First-principles data

With PBEsol, we obtain for HfO₂ (polar orthorhombic, No. 29) doped with La and Nb on 12.5% and 12.5% of the cation sites respectively (no applied stress, Hf₂₄La₄Nb₄O₆₄ quasirandom supercell (one configuration), homogeneous reversal via polar-spacer layer interchange) (remark: not checked against measurements) an energy barrier for polarization reversal of 24.8 meV per formula unit, a total energy change on polarization reversal with the dopant configuration frozen of -12.4 meV per formula unit and a spontaneous polarization P_s (half the switched charge along c) of 49.3 μC/cm2. With PBEsol, we obtain for wurtzite-type AlN with boron substituted on 20.8% of the cation sites (zero pressure, single Al₃₈B₁₀N₄₈ SQS realization, uniform (no nucleation or domain walls) switching through the layered hexagonal structure) (remark: not checked against measurements) an energy barrier for polarization reversal of 301.4 meV per formula unit and a total energy change on polarization reversal with the dopant configuration frozen of 0.4 meV per formula unit. Calculations on wurtzite-type ZnO with magnesium substituted on 58.3% of the cation sites (zero pressure, single Mg₂₈Zn₂₀O₄₈ SQS realization, lowest switching path found with all atoms free to move independently, 48 f.u.) with HSE06 on r2SCAN+rVV10 geometries (remark: not checked against measurements; its saddle is one of uniform reversal) yield an energy barrier for polarization reversal of 35.6 meV per formula unit. Calculations on Hf₀.₅Zr₀.₅O₂:Ga (Pca2₁, 6.25% cation-site substitution, 1.56% of O sites vacant for charge balance) ((111) film, ε_xx = ε_yy = +1%, single SQS cell (Hf₁₅Zr₁₅Ga₂O₆₃), lowest unconstrained switching pathway found, 32 f.u. switched) with HSE06 on r2SCAN+rVV10 geometries (remark: not checked against measurements) yield an energy barrier for polarization reversal of 27.4 meV per formula unit. Calculations on Hf₀.₅Zr₀.₅O₂ (polar orthorhombic, No. 29) doped with Gd and Ta on 6.25% and 6.25% of the cation sites respectively (zero pressure, single Hf₁₄Zr₁₄Gd₂Ta₂O₆₄ SQS realization, lowest switching path found with all atoms free to move independently, 32 f.u.) with r2SCAN (remark: not checked against measurements; its saddle is one of uniform reversal) yield an energy barrier for polarization reversal of 42.4 meV per formula unit. With LDA, we obtain for HfO₂:Al (Pca2₁, 6.25% cation-site substitution, 1.56% of O sites vacant for charge balance) (Hf₃₀Al₂O₆₃ SQS (one configuration), (111) film strained biaxially by -2%, collective polarization reversal, anions crossing the cation planes, Pbcm-mediated) (remark: not checked against measurements; the polar phase is strongly distorted) an energy barrier for polarization reversal of 132.3 meV per formula unit, a total energy change on polarization reversal with the dopant configuration frozen of 9.8 meV per formula unit and a spontaneous polarization P_s (half the switched charge along c) of 77.6 μC/cm2. Calculations on polar orthorhombic (Pca21) HfO2 with Al on 6.25% of the cation sites, compensating vacancies on 1.56% of the O sites and uncompensated vacancies on 1.56% of the O sites (stress-free, one quasi-random Hf30Al2O62 cell, uniform polarization reversal with the polar and spacer layers swapping roles) with r2SCAN (remark: not checked against measurements) yield an energy barrier for polarization reversal of 70.1 meV per formula unit, a total energy change on polarization reversal with the dopant configuration frozen of 43.4 meV per formula unit and a spontaneous polarization P_s (half the switched charge along c) of 43.1 μC/cm2. Calculations on Pca2₁ Hf₀.₅Zr₀.₅O₂ ((111) film, +3% biaxial strain, Hf₁₆Zr₁₆O₆₄ SQS cell, homogeneous polarization switching with polar and spacer layers interchanged) with PBEsol (remark: not checked against measurements; another path to the same state is lower) yield an energy barrier for polarization reversal of 53.7 meV per formula unit. With r2SCAN, we obtain for polar orthorhombic (Pca21) ZrO2 (stress-free, uniform polarization reversal with oxygen crossing the cation planes, through Pbcm) (remark: not checked against measurements) an energy barrier for polarization reversal of 142.4 meV per formula unit and a spontaneous polarization P_s (half the switched charge along c) of 67.8 μC/cm2. With r2SCAN+rVV10, we obtain for Sn-doped, O-deficient polar orthorhombic Pca2_1 HfO₂ with Sn on 6.25% of cation sites and uncompensated vacancies on 1.56% of O sites (zero stress, one Hf₃₀Sn₂O₆₃ SQS supercell, coherent switching path through the t-phase) (remark: not checked against measurements; the tetragonal structure is distorted) an energy barrier for polarization reversal of 73.6 meV per formula unit, a total energy change on polarization reversal with the dopant configuration frozen of 29.3 meV per formula unit and a spontaneous polarization P_s (half the switched charge along c) of 49.1 μC/cm2. With HSE06 on r2SCAN+rVV10 geometries, we obtain for wurtzite-type GaN with boron substituted on 4.17% of the cation sites ((0001) layer under equibiaxial strain of +3%, one Ga₄₆B₂N₄₈ special quasi-random cell, domain-wall-free polarity inversion through the h-BN-like layered structure) (remark: not checked against measurements) an energy barrier for polarization reversal of 423.4 meV per formula unit. With PBEsol, we obtain for polar orthorhombic HfO₂ (space group 29) with a cation-site Zr fraction of 25% (zero pressure, single Hf₂₄Zr₈O₆₄ SQS realization, lowest switching path found with all atoms free to move independently, 32 f.u.) (remark: not checked against measurements) an energy barrier for polarization reversal of 58.6 meV per formula unit. Calculations on HfO₂:Ca (Pca2₁, 3.12% cation-site substitution, 1.56% of O sites vacant for charge balance) ((111) film, +3% biaxial strain, Hf₃₁CaO₆₃ SQS cell, homogeneous polarization switching with polar and spacer layers interchanged) with PBEsol (remark: not checked against measurements; another path to the same state is lower) yield an energy barrier for polarization reversal of 49.5 meV per formula unit. With HSE06 on r2SCAN+rVV10 geometries, we obtain for polar orthorhombic HfO₂ (space group 29) with a cation-site Ce fraction of 6.25% (Hf₃₀Ce₂O₆₄ SQS (one configuration), (111) film strained biaxially by -2%, collective polarization reversal, anions crossing the cation planes, Pbcm-mediated) (remark: not checked against measurements) an energy barrier for polarization reversal of 171.8 meV per formula unit. With r2SCAN, we obtain for wurtzite-type GaN with yttrium substituted on 33.3% of the cation sites ((0001) layer under equibiaxial strain of +3%, one Ga₃₂Y₁₆N₄₈ special quasi-random cell, domain-wall-free polarity inversion through the h-BN-like layered structure) (remark: not checked against measurements) an energy barrier for polarization reversal of 224.9 meV per formula unit and a total energy change on polarization reversal with the dopant configuration frozen of -0.2 meV per formula unit. Calculations on wurtzite-type GaN with lutetium substituted on 16.7% of the cation sites ((0001) film, ε_xx = ε_yy = +1%, single SQS cell (Ga₄₀Lu₈N₄₈), lowest unconstrained switching pathway found, 48 f.u. switched) with LDA (remark: not checked against measurements) yield an energy barrier for polarization reversal of 95.6 meV per formula unit.